Calculated properties

bixbyite In2O3 in Ia-3, C_O-Ga_In complex, in its lowest form at each charge by HSE06 (remark: the supercell may bias an open shell's anisotropy; not checked against measurements) -> algebraically smallest eigenvalue of P_ij, the elastic dipole tensor, in the +3 charge state with E_F at the valence-band edge (positive if the crystal expands) 10.6 eV, middle principal elastic dipole moment at charge +3, Fermi level at VBM (sign convention: positive expands the crystal) 15.4 eV, largest elastic dipole eigenvalue at charge +3, Fermi energy at the valence-band maximum (positive if the lattice expands) 24.9 eV
(0001) face of hexagonal-phase La2O3 after hydroxylation, with OH at an areal density of 10.0 nm⁻², surface O atom (bonded to 4 La; 3.4 Å below the adsorbate-free surface's top heavy atom) beside reacted SiCl4 (split into Cl3Si (on O) and Cl (on La)), coverage 0.83 per nm² by r2SCAN ΔSCF on r2SCAN+rVV10 geometries (remark: its lab check passed, but had no case like this; one of several forms of this termination; the surface is metastable, as it has a lower form; the substrate's O line converged slowly; other products may be lower; a little less sure, as it converged slowly) -> binding energy offset of the oxygen 1s photoemission peak from the substrate's own peak -0.47 eV, relaxation contribution to the O 1s chemical shift with respect to the substrate peak -0.20 eV